* Mn2NiGaN [P4/mmm]: DFT (LDA) (remark: without LO-TO splitting) highest-frequency Γ mode without LO–TO splitting 698 cm-1
* Na3CuBr4 [P-43m]: DFT (r2SCAN) (remark: without LO-TO splitting) highest-frequency Γ mode without LO–TO splitting 185 cm-1
* Li2Cu3F6 [C2/m]: SevenNet-0 (machine-learned potential) (remark: without LO-TO splitting) highest-frequency Γ mode without LO–TO splitting 478 cm-1
* Pb2ZnSSe2 [Cm]: MACE-MPA-0 (machine-learned potential) (remark: without LO-TO splitting) highest-frequency Γ mode without LO–TO splitting 244 cm-1